Computed values

Crystal	Symmetry	Case	Functional	Remark	Result
Ba2YTaO6	I4/m	Ba on Y's site	r2SCAN with HSE06 band edges	further charges may be stable	ZPL of the conduction-band-to-defect transition (initial charge state 0) 3.92 eV; lattice relaxation energy for electron capture by the 0 charge state 1.60 eV; average phonon energy ⟨ħω⟩ for electron trapping at a defect of charge 0 53 meV; classical barrier for electron capture by multiphonon emission at a center of charge 0 0.84 eV; emission maximum assuming radiative electron capture by a center of charge 0 2.32 eV; luminescence band width at room temperature for capture of an electron by the defect with charge 0 0.78 eV
tetragonal ordered Mg0.5Zn0.5S	P-4m2, No. 115	V(Mg)	r2SCAN with HSE06 band edges	further charges may be stable	ZPL of the conduction-band-to-defect transition (initial charge state -1) 1.83 eV; lattice relaxation energy for electron capture by the -1 charge state 0.56 eV; average phonon energy ⟨ħω⟩ for electron trapping at a defect of charge -1 29 meV; Huang–Rhys factor (lower bound) for electron capture in the -1 charge state 19.5; classical barrier for electron capture by multiphonon emission at a center of charge -1 0.71 eV; emission maximum assuming radiative electron capture by a center of charge -1 1.26 eV
rhombohedral Al2(CN2)3	R-3c, No. 167	N(i)	r2SCAN with HSE06 band edges	-	0–0 transition energy for hole capture starting from charge state -1 2.39 eV; reorganisation energy λ for hole capture by a centre of charge -1 1.03 eV; average phonon energy ⟨ħω⟩ for hole trapping at a defect of charge -1 104 meV; Huang–Rhys factor (lower bound) for hole capture in the -1 charge state 9.9; classical hole capture barrier (q = -1) 0.45 eV; emission peak energy for radiative hole capture in charge state -1 1.37 eV
tetragonal CuZn2AlSe4	I-42m, No. 121	V(Se)	r2SCAN with HSE06 band edges	-	0–0 transition energy for hole capture starting from charge state -1 1.76 eV; reorganisation energy λ for hole capture by a centre of charge -1 0.41 eV; average phonon energy ⟨ħω⟩ for hole trapping at a defect of charge -1 19 meV; Huang–Rhys factor (lower bound) for hole capture in the -1 charge state 21.2; classical hole capture barrier (q = -1) 1.12 eV; emission peak energy for radiative hole capture in charge state -1 1.35 eV